crystal, system, theory, remark, ΔE vs. bulk rutile (P42/mnm) [meV per cation], "E_bulk(parent crystal) − E_bulk(rutile, P42/mnm) [meV per cation]"
a free-standing (100) film of 8 cation layers cut from α-PbO2-type (Pbcn) TiO2, "indexed on a 4.5 × 5.5 × 4.9 Å cell, bare", PBEsol on r²SCAN+rVV10 geometries, not checked against measurements; these methods wrongly put other TiO2 phases below rutile, 249.0, -23.0